Task: estimate the GGA-PBEsol result for the (001) surface of ScInN2 [I41/amd] (6.8 Å film).
Answer: surface energy 1.10 J/m²

Task: estimate the GGA-PBE result for L12 CuPt3 [Pm-3m].
Answer: lattice constant a 3.894 Å

Q: What does r²SCAN+D3(BJ) give for HfSeS [No. 8]?
A: The mean spacing of the layers is 6.079 Å.

Q: What does LDA give for the (11-20) surface of ordered Si0.5Ge0.5 [No. 166] (H-capped slab of thickness 6.0 Å) (remark: doubtful: it includes the strain energy of another functional's geometry)?
A: The surface energy relative to the bulk and H2 molecules is 0.104 J/m².

Q: What does GGA-PBEsol give for SrCaTiRuO6 [No. 47]?
A: The volume is 11.6 Å³ per atom.

Q: What does AM05 give for a neutral Ga-on-Al antisite defect (Ga_Al) in CuAu-ordered Ga0.5Al0.5N (relative to the pure elements, supercell of 32 atoms) (remark: doubtful: it includes the strain energy of another functional's geometry)?
A: The formation energy is 1.67 eV.

Task: estimate the GGA-PBEsol result for an isolated sheet of TiSnS2Se2 (remark: doubtful).
Answer: work function 5.64 eV

Task: estimate the GFN1-xTB (tight binding) result for a substitutional B impurity at the Ge site (B_Ge) in Si4Ge3C [No. 215] (substituted fraction x = 1/12).
Answer: density of states within about 0.4 eV of the Fermi level 0.226 states/eV per atom

Task: estimate the GGA-PBEsol result for P substituting for C in TaWCN [Pmm2] (1 in 8).
Answer: substitution energy 1.14 eV

Q: What does optB88-vdW give for a film, in (11-20) orientation, of AlBN2 (thickness ≈ 7 Å, indices referred to the ordered cell, Sc substituted for the outermost Al)?
A: The ionization energy is 3.59 eV.

Task: estimate the GGA-PBEsol result for the (101) surface of gamma-TiAl (film thickness 13.9 Å) (remark: doubtful: it includes the strain energy of another functional's geometry).
Answer: surface energy 1.87 J/m²

Task: estimate the SevenNet-l3i5 (machine-learned potential) result for Ti2GaSi [No. 26].
Answer: shear modulus (Hill average) 67.34 GPa and Young's modulus (Hill average) 172.8 GPa

Q: What does GGA-PBE give for Ta substituting for Hf in Hf2S [P63/mmc] (1 in 16)?
A: The lattice constant a is 3.366 Å, the lattice constant c is 11.78 Å, the mean distance from the doped site to its 3 nearest neighbours is 2.569 Å and the change in volume per atom is -1.061 %.

Q: What does PBE+D3(BJ) give for Sb substituting for Si in Si2N2O [Cmc21] (1 in 12)?
A: The net spin moment of the cell is 1 μB and the largest spin moment on one atom is 0.476 μB.

Q: What does PBE0@PBE give for the (11-20) surface of wurtzite AlAs [P63mc] (8.0 Å film)?
A: The calculated band gap is 2.99 eV.
When bulk AlAs (cubic, F-43m) is measured, the band gap is 2.16 eV (indirect).

Q: What does PBE+D3(BJ) give for SnHfS2Te2 [No. 156]?
A: The density of states within about 0.4 eV of the Fermi level is 0.310 states/eV per atom.